1. Co4AlSi2P (space group P1): PBE formation enthalpy -0.56 eV atom⁻¹
2. Re₂OsC (space group P3̄m1, no. 164): r2SCAN formation enthalpy -0.05 eV atom⁻¹
3. Cs₂Co₂S₂Cl (space group I4/mmm, no. 139): r2SCAN+rVV10 (remark: the magnetic order is undecided) maximum on-site magnetic moment 2.21 μ_B, μ0M 0.00 T, magnitude of the spin polarisation P at the Fermi energy 0.0 %, energy of the lowest non-ferromagnetic order relative to the ferromagnetic state -0.6 meV per magnetic atom
4. TiPtSi (space group Pnma, no. 62): PBE formation enthalpy -1.01 eV atom⁻¹